Formula, Space group, Case, Theory, Average DOS within approximately ±0.4 eV of the Fermi level [states/eV per atom]
trigonal IrNi2Sb6, #162, "substitutional cobalt on the nickel site (Co_Ni), 1 in 6", SOGGA, 0.372
orthorhombic Ge9Sn, #44, -, DFT-LDA, 0.046